Calculated properties

At the r2SCAN with HSE06 band edges level, Ti_Y in YAG (YAG) shows a transition level above valence band (+1/0) of 3.26 eV, a transition level below conduction band (+1/0) of 2.99 eV, a transition level above valence band (0/-1) of 5.02 eV and a transition level below conduction band (0/-1) of 1.24 eV.
At the DD-RSH-CAM level, Si_B in chalcopyrite CuBS2 shows a transition level above valence band (+1/-1) of 2.70 eV and a transition level below conduction band (+1/-1) of 0.42 eV.
According to r2SCAN with HSE06 band edges, Cl_O in lead fluoride sulfate (Pb2(SO4)F2) in C2/c (crystallographic site 8f, atomic coordinates (0.09, 0.36, 0.29)) (remark: further charges may be stable) has a transition level above valence band (+1/-1) of 2.23 eV and a transition level below conduction band (+1/-1) of 2.82 eV.
According to HSE06, S_W in tungsten disulfide (WS2) in P-6m2 (2h site at (1/3, 2/3, 0.32)) (remark: further charges may be stable) has a transition level above valence band (0/-1) of 1.02 eV and a transition level below conduction band (0/-1) of 0.66 eV.